Simulation summary

When Hf₂Ti₂N₄BrCl₃ in Pm is calculated with optB88-vdW (remark: doubtful), the hole mass (harmonic mean over directions) is 0.511 m_e. We ran PBE on Li₇AgAuN₃ in R3m and found that its hole mass (harmonic mean over directions) is 1.545 m_e, its shear modulus (Hill average) is 38.25 GPa, its Young's modulus (Hill average) is 95.98 GPa and its highest zone-centre vibration of the computed cell is 709.8 cm⁻¹. We ran LDA on Ba₃CaZn₂N₄ in Amm2 and found that its hole mass (harmonic mean over directions) is 0.660 m_e. We ran LDA on ordered GaSe₀.₅S₀.₅ in P6₃mc and found that its hole mass (harmonic mean over directions) is 0.325 m_e. We ran PBEsol on YLuSc₂O₆ in R3 (remark: doubtful) and found that its hole mass (harmonic mean over directions) is 1.235 m_e. When a two-dimensional structure of 2H-WSSe (2 layers) is calculated with LDA, the hole mass (harmonic mean over directions) is 1.127 m_e. When YInScAlN₄ in P2/m is calculated with revPBE (remark: doubtful), the hole mass (harmonic mean over directions) is 0.701 m_e. When Rb₄PdPtC₄ in C2/m is calculated with PBE (remark: doubtful), the hole mass (harmonic mean over directions) is 0.623 m_e. When a sheet of 1T-HfS2 in P-3m1 (1 layer) is calculated with GLLB-SC, the hole mass (harmonic mean over directions) is 0.299 m_e. We ran r2SCAN on YScInN3 in P3m1 (remark: doubtful) and found that its hole mass (harmonic mean over directions) is 0.437 m_e. When a sheet of Hf3S5Se in Cm (1 layer) is calculated with rVV10, the hole mass (harmonic mean over directions) is 0.231 m_e. We ran rVV10 on PdPtTe₄O₁₀ in P1̄ (remark: doubtful) and found that its hole mass (harmonic mean over directions) is 2.385 m_e. When Cs₂SnPbI₆ in Pmn2₁ is calculated with r2SCAN (remark: doubtful), the hole mass (harmonic mean over directions) is 1.273 m_e. We ran PBE on KMg₃ZnAsO₃ in Amm2 (remark: doubtful) and found that its hole mass (harmonic mean over directions) is 0.608 m_e. When a two-dimensional structure of AgGaBr₄ in C2/m (2 layers) is calculated with PBE+D3(BJ), the hole mass (harmonic mean over directions) is 0.952 m_e. We ran r2SCAN on YScIn₄Al₂N₈ in Fmm2 and found that its hole mass (harmonic mean over directions) is 0.536 m_e.